Simulation summary

Within rigid-ion Morse (force field), spinel Sc2ZnO4 is found to have a Voigt–Reuss–Hill shear modulus of 75.79 GPa, an isotropic Young's modulus in the Voigt–Reuss–Hill (VRH) scheme of 197.6 GPa, a single-crystal elastic constant C11 of 251.8 GPa, a single-crystal elastic constant C12 of 125.4 GPa, a single-crystal elastic constant C44 of 85.57 GPa and a VRH Poisson's ratio of 0.303.
HfTi3O8 in C2/m (+3.6% biaxial strain in the (001) plane, other dimensions held) was studied in LDA, where its computed lowest direct bandgap equals 1.665 eV.